1. Fe5SiB2 (I4/mcm): r²SCAN density 6.92 g/cm³, energy above competing phases -3 meV/atom, cohesive energy 5.31 eV/atom, states at Fermi level 0.52 per eV per atom
2. monoclinic Sc3AsSe6 (C2/c): r2SCAN+rVV10 density 4.65 g/cm³, energy above competing phases 7 meV/atom, cohesive energy 4.70 eV/atom
3. orthorhombic CuGa2Si2N5 (Pna21): r²SCAN density 5.26 g/cm³, energy above competing phases 72 meV/atom, cohesive energy 5.07 eV/atom
4. monoclinic NaAuHfO3 (Cm): r²SCAN density 8.84 g/cm³, energy above competing phases 128 meV/atom, cohesive energy 5.52 eV/atom